DFT results

| crystal | symmetry | system | method | remark | result | lab value |
|---|---|---|---|---|---|---|
| Hf2CN4 | P-3m1 | (11-20) surface, 8.8 Å film | PBEsol | - | ionization potential 5.0 eV | - |
| Mg2Cd3Te5 | R3m | (11-20) surface, 6.9 Å film | r2SCAN | - | ⟨d<sub>NN</sub>⟩ 2.767 Å; film thickness measured between the outermost atomic centers 5.024 Å; shortest interatomic distance 2.729 Å | - |
| BaPtZn3 | I4mm | - | PET-OMAD-S (machine-learned potential) | without LO-TO splitting | maximum zone-center phonon frequency (no LO-TO splitting) 164 cm-1 | - |
| VSe<sub>2</sub> | R3m | 2D sheet, 2 ML | r²SCAN+rVV10 | doubtful | EA 5.3 eV | - |
| VTi<sub>4</sub>ZrN<sub>6</sub> | P1 | Vac<sub>Ti</sub> (q = 0) defect (site 3 of 4), supercell size: 36 atoms | mBEEF | - | electronic DOS in a window of about ±0.4 eV centered on the Fermi energy 0.397 states/eV per atom | - |
| CdAt<sub>2</sub> | C2/m | In<sub>Cd</sub> defect, 1/12 substitution | r²SCAN+D3(BJ) | - | calculated maximum gap around the Fermi energy 1.222 eV; calculated HOMO-LUMO gap 0.000 eV | - |
| BaPb2F5I | P4/nmm | - | PET-OMat-S+D3(BJ) (machine-learned potential) | - | average volume per atom 20 A^3/atom | - |
| ScCa<sub>2</sub>SbO<sub>6</sub> | P2<sub>1</sub>/c | As<sub>Sb</sub> defect, 1/4 substitution | r2SCAN | - | calculated maximum gap around the Fermi energy 4.218 eV; calculated HOMO-LUMO gap 4.218 eV | - |
| (010) BiLa<sub>6</sub>Se<sub>5</sub> surface | C2/m | 13.0 Å thick film | LDA | - | electronic DOS in a window of about ±0.2 eV centered on the Fermi energy 0.462 states/eV per atom | - |
| Ni<sub>8</sub>PtCo<sub>2</sub> | C2/m | - | SevenNet-l3i5 (machine-learned potential) | - | bulk modulus 228 GPa | - |
| MgZn3Cd2S2Se4 | Cm | - | HSE06 | - | calculated electronic band gap 2.2 eV | - |
| ZnNiPtTi | I-4m2 | Ti<sub>Zn</sub> (q = 0) defect, supercell size: 32 atoms | PBEsol | doubtful: the average over energy may be far from the value at the Fermi level itself, and can even change the other way | electronic DOS in a window of about ±0.4 eV centered on the Fermi energy 0.645 states/eV per atom | - |
| BiSeBr | P6<sub>3</sub>mc | 2D sheet, 1 layer thick | r²SCAN+D3(BJ) | - | cleaving energy 0.2 J/m² | - |
| Pt<sub>6</sub>CaB<sub>2</sub> | P6/mmm | - | PET-OMat-S (machine-learned potential) | - | C44 10.24 GPa; ν (Hill average) 0.389 | - |
| MoW<sub>3</sub>Se<sub>8</sub> | P-6m2 | S<sub>Se</sub> defect (site 4 of 4), 1/24 substitution | rMS-RPBEl | doubtful: it includes the strain energy of another functional's geometry | ΔE<sub>sub</sub> -0.3 eV | - |
| Sr2PAt | R-3m | S substituting for P, 1 in 7 | r2SCAN | - | calculated maximum gap around the Fermi energy 1.997 eV; calculated HOMO-LUMO gap 0.000 eV | - |
| Ga<sub>5</sub>Co<sub>6</sub>Hf | Cmmm | - | PET-OMat-S (machine-learned potential) | - | Voigt–Reuss–Hill shear modulus 45.78 GPa; modulus of elasticity (Hill average) 125.7 GPa; ν (Hill average) 0.373; polycrystalline longitudinal sound velocity 4.827 km s⁻¹; transverse wave speed c<sub>T</sub> in a polycrystalline solid 2.173 km s⁻¹; Debye characteristic temperature from elastic data 313.8 K | - |
| Ti<sub>8</sub>C<sub>3</sub>N<sub>2</sub> | C2/m | - | r2SCAN | - | average volume per atom 12 A^3/atom | - |
| BaSrPt | F-43m | Cu substituting for Pt, 1 in 8 | HSE06 | - | calculated HOMO-LUMO gap 0.000 eV | - |
| Zn2Al3GaSe8 | R-3m | - | MACE-MPA-0+D3(BJ) (machine-learned potential) | - | average volume per atom 21 A^3/atom | - |
| Ni<sub>2</sub>PdGe<sub>2</sub> | P1 | Au<sub>Pd</sub> defect (12-fold site), 1/6 substitution | MS-PBEl | - | electronic DOS in a window of about ±0.4 eV centered on the Fermi energy 0.421 states/eV per atom | - |
| ZrRu2Si2 | I4/mmm | neutral Ru vacancy, 25-atom cell, from the pure elements | HSE06 | doubtful: it includes the strain energy of another functional's geometry | formation enthalpy 2.8 eV | - |
| Tl<sub>2</sub>GeSe<sub>3</sub> | P-1 | B<sub>Ge</sub> defect, 1/6 substitution | r²SCAN+rVV10 | - | calculated maximum gap around the Fermi energy 1.263 eV; calculated HOMO-LUMO gap 0.000 eV | undoped Tl2GeSe3 (triclinic, P-1): band gap 1.7 eV |
| tetragonal TiMg<sub>2</sub>O<sub>4</sub> | - | Sb<sub>Mg</sub> defect (4-fold site), 1/8 substitution | r2SCAN | - | ΔE<sub>sub</sub> 6.2 eV | - |